- IrTaNbO7 (P1): r2SCAN+rVV10 largest atomic magnetic moment 0.38 Bohr magnetons, magnetisation μ0M 0.00 T, energetic preference for ferromagnetism over the lowest-lying alternative ordering -21 meV per magnetic atom
- rhombohedral PdTe6O13 (R-3): HSE06+D3 largest atomic magnetic moment 1.35 Bohr magnetons, magnetisation μ0M 0.00 T, energetic preference for ferromagnetism over the lowest-lying alternative ordering -19 meV per magnetic atom
- tetragonal VAu3 (P4/mmm): r2SCAN+rVV10 largest atomic magnetic moment 1.97 Bohr magnetons, magnetisation μ0M 0.00 T, magnitude of the spin polarization at the Fermi level 0.00 %, energetic preference for ferromagnetism over the lowest-lying alternative ordering -200.5 meV per magnetic atom
- Ni2In2O5 (C2/c): r2SCAN+U largest atomic magnetic moment 1.69 Bohr magnetons, magnetisation μ0M 0.00 T, energetic preference for ferromagnetism over the lowest-lying alternative ordering -2 meV per magnetic atom
- hexagonal FeIn2SiSe6 (P6_3/mcm): r2SCAN+rVV10 largest atomic magnetic moment 3.40 Bohr magnetons, magnetisation μ0M 0.00 T, energetic preference for ferromagnetism over the lowest-lying alternative ordering -66 meV per magnetic atom
- hexagonal Mn2Ni2SiAs (P-6): r2SCAN largest atomic magnetic moment 3.58 Bohr magnetons, magnetisation μ0M 0.00 T, magnitude of the spin polarization at the Fermi level 0.00 %, energetic preference for ferromagnetism over the lowest-lying alternative ordering -9 meV per magnetic atom
- tetragonal TiVN2 (I4_1/amd): r2SCAN largest atomic magnetic moment 1.46 Bohr magnetons, magnetisation μ0M 0.00 T, magnitude of the spin polarization at the Fermi level 0.00 %, energetic preference for ferromagnetism over the lowest-lying alternative ordering -176 meV per magnetic atom
- rhombohedral CrVO3 (R-3): r2SCAN+U largest atomic magnetic moment 2.41 Bohr magnetons, magnetisation μ0M 0.00 T, energetic preference for ferromagnetism over the lowest-lying alternative ordering -22 meV per magnetic atom
- rhombohedral Cu4FeAl3O8 (R-3m): r2SCAN+U largest atomic magnetic moment 3.98 Bohr magnetons, magnetisation μ0M 0.00 T, energetic preference for ferromagnetism over the lowest-lying alternative ordering -11 meV per magnetic atom
- triclinic CuTiO3 (P1): r2SCAN+U largest atomic magnetic moment 0.69 Bohr magnetons, magnetisation μ0M 0.00 T, energetic preference for ferromagnetism over the lowest-lying alternative ordering -2 meV per magnetic atom
- orthorhombic BaRuF5 (P2_12_12_1): r2SCAN (remark: the magnetic order is undecided) largest atomic magnetic moment 0.62 Bohr magnetons, magnetisation μ0M 0.12 T, energetic preference for ferromagnetism over the lowest-lying alternative ordering 0.0 meV per magnetic atom
- ScB (R-3m): r2SCAN largest atomic magnetic moment 0.32 Bohr magnetons, magnetisation μ0M 0.00 T, magnitude of the spin polarization at the Fermi level 0.00 %, energetic preference for ferromagnetism over the lowest-lying alternative ordering -12 meV per magnetic atom
- tetragonal LiCoAs (P4/nmm): r2SCAN largest atomic magnetic moment 0.84 Bohr magnetons, magnetisation μ0M 0.00 T, magnitude of the spin polarization at the Fermi level 0.00 %, energetic preference for ferromagnetism over the lowest-lying alternative ordering -16 meV per magnetic atom
- Co4Ge5 (Pnma): r2SCAN largest atomic magnetic moment 0.97 Bohr magnetons, magnetisation μ0M 0.00 T, magnitude of the spin polarization at the Fermi level 0.00 %, energetic preference for ferromagnetism over the lowest-lying alternative ordering -7 meV per magnetic atom
- rhombohedral Ca3Ru (R-3c): r2SCAN largest atomic magnetic moment 0.07 Bohr magnetons, magnetisation μ0M 0.03 T, magnitude of the spin polarization at the Fermi level 25 %
- orthorhombic Li3Mn4CuP4 (Pccm): r2SCAN largest atomic magnetic moment 3.81 Bohr magnetons, magnetisation μ0M 0.00 T, energetic preference for ferromagnetism over the lowest-lying alternative ordering -506 meV per magnetic atom